DFT results

Crystal & System & Theory & Energy of mixing from BiSb3Se2Te4 and BiSc3Se2Te4 as such sheets [meV/atom] \\
\hline
BiScSb2Se2Te4 & free-standing 2D crystal & PET-OMAD-S (machine-learned potential) & -3.042 \\